r2SCAN+D4 run on zinc-blende InN, Na_In, 1 in 16 finished: energy of substitution = 3.6 eV
PET-MAD-S 1.6 (machine-learned potential) run on Ag4Al3 [I4mm], Si substituting for Al (site 1 of 3), 1 in 15 finished: energy of substitution = 0.7 eV
PBEsol run on YSc3In2N6 [P3m1], S substituting for N (site 1 of 6), 1 in 24 (remark: doubtful) finished: energy of substitution = 0.6 eV
r²SCAN run on HfNi2Si2 [I4/mmm], Cu_Si, 1 in 10 finished: energy of substitution = 1.8 eV